Computed values

Within HSE06 hybrid DFT, 6H-RbZnF$_{3}$ is found to have a calculated minimum direct energy gap of 6.74 eV and a calculated E$_{g}$^SOC of 6.73 eV.
Bi$_{7}$SbO$_{12}$ (P1) was studied in r2SCAN meta-GGA, where its calculated minimum direct energy gap equals 1.96 eV.
AgIn$_{3}$Se$_{5}$ (C222$_{1}$) was studied in r²SCAN+rVV10, where its calculated minimum direct energy gap equals 0.28 eV.
Within HSE06 hybrid DFT, Mg2TiO4 (Pnma) is found to have a calculated minimum direct energy gap of 6.25 eV.
Within HSE06 hybrid DFT, ErOF (R$\bar{3}$m) (remark: 4f levels left out) is found to have a calculated minimum direct energy gap of 6.87 eV and a calculated E$_{g}$^SOC of 6.84 eV.
Within r2SCAN meta-GGA, KNiO (Fmmm) is found to have a calculated minimum direct energy gap of 0.28 eV.
KGdN$_{2}$H$_{2}$ (R$\bar{3}$m) was studied in HSE06 hybrid DFT, where its calculated minimum direct energy gap equals 2.76 eV, its calculated E$_{g}$^SOC equals 2.74 eV, its D$_{calc}$ equals 4.71 g/cm3 and its energy above the lowest-energy combination of other phases equals 115 meV/atom.
Within r2SCAN meta-GGA, K$_{3}$La$_{2}$V$_{3}$O$_{12}$ (Ia$\bar{3}$d) is found to have a calculated minimum direct energy gap of 3.89 eV.
Within HSE06 hybrid DFT, CaAl$_{2}$O$_{4}$ (Pnma) is found to have a calculated minimum direct energy gap of 5.97 eV.
Within HSE06 hybrid DFT, AlRhF$_{6}$ (R32) is found to have a calculated minimum direct energy gap of 3.92 eV.
Ni$_{7}$Ga$_{2}$O$_{10}$ (P1) was studied in r²SCAN+U, where its calculated minimum direct energy gap equals 2.82 eV.
Within HSE06 hybrid DFT, NaPtAsS$_{2}$ (Pca2$_{1}$) is found to have a calculated minimum direct energy gap of 2.51 eV.